Computed values

- tetragonal Cs5AuSe2 (P4/nmm, No. 129): r²SCAN+rVV10 ρ_calc 4.63 g/cm³, decomposition energy ΔE_d (compound minus competing phases) 24 meV atom⁻¹, cohesive energy of the solid 2.68 eV atom⁻¹
- Sr2Rh4H13 (F-43m): DFT-r2SCAN ρ_calc 5.79 g/cm³, cohesive energy of the solid 3.28 eV atom⁻¹, electronic density of states at the Fermi level N(E_F) 0.16 per eV per atom
- BaTiFeAs2 (I-4m2): DFT-r2SCAN ρ_calc 5.81 g/cm³, decomposition energy ΔE_d (compound minus competing phases) 7 meV atom⁻¹, cohesive energy of the solid 4.38 eV atom⁻¹, electronic density of states at the Fermi level N(E_F) 0.35 per eV per atom
- orthorhombic Pd5Bi4 (Pmm2, No. 25): DFT-r2SCAN ρ_calc 11.70 g/cm³, decomposition energy ΔE_d (compound minus competing phases) 35 meV atom⁻¹, cohesive energy of the solid 3.54 eV atom⁻¹, electronic density of states at the Fermi level N(E_F) 0.45 per eV per atom
- rhombohedral Mn6P2Se3 (R3m, No. 160): r²SCAN+rVV10 ρ_calc 4.78 g/cm³, decomposition energy ΔE_d (compound minus competing phases) 100 meV atom⁻¹, cohesive energy of the solid 3.94 eV atom⁻¹, electronic density of states at the Fermi level N(E_F) 0.06 per eV per atom
- tetragonal Mn3Fe5As4 (P4mm, No. 99): DFT-r2SCAN ρ_calc 7.10 g/cm³, decomposition energy ΔE_d (compound minus competing phases) 17 meV atom⁻¹, cohesive energy of the solid 3.94 eV atom⁻¹, electronic density of states at the Fermi level N(E_F) 0.27 per eV per atom
- Li2RhF7 (P42/m): DFT-PBE ρ_calc 2.50 g/cm³, decomposition energy ΔE_d (compound minus competing phases) 26 meV atom⁻¹, cohesive energy of the solid 3.74 eV atom⁻¹, electronic density of states at the Fermi level N(E_F) 0.97 per eV per atom
- TbTa2B6 (P6/mmm): DFT-PBE ρ_calc 10.79 g/cm³, decomposition energy ΔE_d (compound minus competing phases) 44 meV atom⁻¹, electronic density of states at the Fermi level N(E_F) 0.22 per eV per atom
- tetragonal hafnium oxide: DFT-PBE ρ_calc 10.22 g/cm³, cohesive energy of the solid 7.63 eV atom⁻¹; vs experimental value: HfO2 (phase not stated): density 10.1 g/cm³, cohesive energy 7.98 eV per atom (atomization enthalpy at 298 K, from measured heats, thermochemical cycle)
- Co2Zn (Fd-3m): DFT-PBE ρ_calc 8.12 g/cm³, cohesive energy of the solid 3.57 eV atom⁻¹, electronic density of states at the Fermi level N(E_F) 1.06 per eV per atom
- Cs2TlYI6 (Fm-3m): DFT-r2SCAN ρ_calc 4.26 g/cm³, decomposition energy ΔE_d (compound minus competing phases) 30 meV atom⁻¹, cohesive energy of the solid 3.04 eV atom⁻¹
- rhombohedral V3MoO6 (R3, No. 146): r²SCAN+U ρ_calc 5.40 g/cm³, decomposition energy ΔE_d (compound minus competing phases) 9 meV atom⁻¹